We ran PBEsol at r2SCAN's lattice on N on O's site next to P on Si's site in HfSiO4 (space group I41/amd) (charge +1, Cs symmetry) and found that its average P–O bond length over 3 bonds to the defect P is 1.552 Å and its N–P bond length at the defect is 1.623 Å.